Calculated properties

With PBEsol, we obtain for a (010)-oriented surface of Bi5Sb7 (Cm, No. 8) (6.6 Å film) an EA of 4.34 eV.

With r²SCAN+D3(BJ), we obtain for a sheet of Pt2Se3Te an EA of 4.86 eV.

Calculations on a (100)-oriented surface of GaFrSSe (P-1, No. 2) (5.5 Å film) with HSE06 yield an EA of 1.96 eV.

With r²SCAN+D3(BJ), we obtain for a 2D form of SnVS4 (P2/c, No. 13) (1 layer) an EA of 6.09 eV.

Calculations on a (010)-oriented surface of PtNiLa2O6 (P21/c, No. 14) (11.3 Å film) with HSE06 yield an EA of 4.88 eV.

Calculations on the (100) surface of KLiS (P4/nmm) (8.5 Å film) with PBEsol yield an EA of 1.53 eV.

Calculations on a sheet of BiInSb2Te6 (Pm) (1 layer) with HSE06+D3(BJ) (remark: doubtful) yield an EA of 4.72 eV.

With HSE06+D3, we obtain for a 2D form of Zr2Se3Te (C2/m, No. 12) (2 layers) an EA of 4.98 eV.

With r²SCAN+D4, we obtain for a (100)-oriented surface of Cu2SiS3 (Imm2, No. 44) (10.9 Å film) an EA of 4.70 eV.

Calculations on the (11-20) surface of MgAgCl3 (R-3) (13.0 Å film) with r²SCAN+D4 yield an EA of 3.81 eV.

Calculations on a sheet of KSnFBr2 (P21/m) (1 layer) with vdW-DF2 yield an EA of 3.13 eV.

Calculations on a sheet of δ-GaSe (P63mc) (3 layers) with r²SCAN+D3(BJ) yield an EA of 3.72 eV. Experimentally, GaSe (phase not stated) has an electron affinity of 3.35 eV.